Formula; Symmetry; Functional; Result
Th2RuB10; No. 55; r2SCAN; g(EF) 0.19 per eV per atom
CsRbCdF4; No. 107; r2SCAN; hole effective mass in the ab plane 1.5 m₀
SrMn3Br8; No. 166; r²SCAN+U+rVV10; mean atomic volume 29.3 Å³ per atom
Cu2TeCl2; No. 2; r²SCAN + spin-orbit coupling; "spin-splitting energy ΔE (VB) 0.00 meV; k-linear spin-splitting coefficient of the valence band 0.00 eV Å; conduction-band spin splitting Δc 0.00 meV; spin-splitting strength α in the conduction band 0.00 eV Å"
Cd3ZnTe4; P-43m; r²SCAN+rVV10; "modulus of elasticity in shear 15.6 GPa; modulus of elasticity 42.0 GPa; Poisson coefficient 0.34; theoretical density 5.77 g/cc; bulk modulus −V(∂P/∂V) 44.8 GPa; elastic anisotropy (universal index) 0.86"
BaSr3Zn2; No. 99; r2SCAN; mean atomic volume 38.9 Å³ per atom
AuGa; No. 62; r2SCAN; dNN(Au–Ga) 2.61 Å
CaSi2B2O8; No. 2; r2SCAN; "C44 126 GPa; C55 127 GPa; C66 167 GPa; C14 -28.6 GPa; C15 -29.1 GPa; C16 18.2 GPa"